Computed values

We ran vdW-DF3-opt2 on RhNiZn2 [P4/mmm] and found that its density of states within about 0.2 eV of the Fermi level is 0.337 states/eV per atom and its mean Fermi velocity is 5.366 10⁵ m/s.
We ran SOGGA on CaRhNiSi2 [I-4m2] and found that its density of states within about 0.2 eV of the Fermi level is 0.549 states/eV per atom.